Simulation summary

According to r2SCAN+rVV10, the polar o-phase of ZrO₂ (Pca2₁) ((101) film at -3% biaxial strain) has a mean net Bader charge of Zr of 2.68 e and a mean net Bader charge of O of -1.34 e.
At the r2SCAN+rVV10 level, tetragonal (P42/nmc) HfO₂ with Zr on 75% of the cation sites, the dopants occupying adjacent cation planes in turn, normal to the c axis of the polar phase (stress-free, Zr24Hf8O64 cell) shows a mean net Bader charge of Zr of 2.70 e, a mean net Bader charge of Hf of 2.74 e and a mean net Bader charge of O of -1.35 e.
At the r2SCAN+rVV10 level, substoichiometric polar Pca2_1 ZrO₂ with uncompensated oxygen vacancies occupying 1.56% of the O sublattice ((111) film at +2% biaxial strain, Zr32O63 cell) shows a mean net Bader charge of Zr of 2.65 e and a mean net Bader charge of O of -1.35 e.
At the r2SCAN+rVV10 level, tetragonal ZrO₂ (P42/nmc) doped with nitrogen on 6.25% of the anion sites, charge-balanced by oxygen vacancies on 3.12% of the O sites (stress-free, Zr32O58N4 cell) shows a mean net Bader charge of Zr of 2.67 e, a mean net Bader charge of O of -1.35 e and a mean net Bader charge of N of -1.75 e.